Simulation summary

Task: estimate the SG4 result for Ag3AuIn8 (Ibam, No. 72).
Answer: density of states within about 0.4 eV of the Fermi energy 0.365 states/eV per atom

Task: estimate the r2SCAN result for a Zn_Ga center in TaMn2Ga (P4/mmm, No. 123) (1 of 8 replaced).
Answer: density of states within about 0.4 eV of the Fermi energy 0.616 states/eV per atom, spin polarization near the Fermi level -10.87 %, total spin moment per cell 25.44 Bohr magnetons and maximum local spin moment 2.189 Bohr magnetons

Q: What does PBEsol give for a neutral Cr vacancy in Cr2RhN (P-6m2) (36-atom cell, from the pure elements)?
A: The formation energy is 2.6 eV.

Task: estimate the HSE06 result for the (10-10) surface of Fe6SiGe2 (P-62m) (11.2 Å film).
Answer: vacuum work function 4.5 eV

Task: estimate the HSE06 result for the (11-20) surface of Na2Nb2Se3S (P3m1) (5.2 Å film).
Answer: calculated bandgap energy 0.7 eV

Task: estimate the HSE06 result for a Zr_Ti center in TiNbCo6 (Fm-3m, No. 225) (1 of 4 replaced) (remark: doubtful: it includes the strain energy of another functional's geometry).
Answer: ΔE_sub 0.4 eV

Q: What does SevenNet-0 (machine-learned potential) give for a SrMgGa4(11-20) slab (P6/mmm, No. 191) (9.1 Å thick)?
A: The surface formation energy is 0.5 J/m².

Task: estimate the Stillinger-Weber (force field) result for Hg2Zn8S2Te3Se5 (C2, No. 5).
Answer: compression modulus 70 GPa

Q: What does PBEsol+D3 give for a Cs2GeBr6(110) slab (Fm-3m, No. 225) (15.1 Å thick) (remark: doubtful: it includes the strain energy of another functional's geometry)?
A: The surface formation energy is 0.2 J/m².

Task: estimate the PBEsol result for VFe2Sn2Pb (Cmmm).
Answer: density of states within about 0.4 eV of the Fermi energy 0.865 states/eV per atom, spin polarization near the Fermi level 10.69 %, maximum local spin moment 1.904 Bohr magnetons and formation energy referenced to the Cmmm phases of VFe2Sn3 and VFe2Pb3 -13.96 meV/atom

Q: What does PBEsol give for a WGeAs(010) slab (C2/m, No. 12) (8.1 Å thick)?
A: The vacuum work function is 4.8 eV.

Q: What does HSE06 give for a Cd_Au center in La3AuGa3Ge2 (P31m, No. 157) (1 of 6 replaced) (remark: doubtful: it includes the strain energy of another functional's geometry)?
A: The ΔE_sub is 1.0 eV.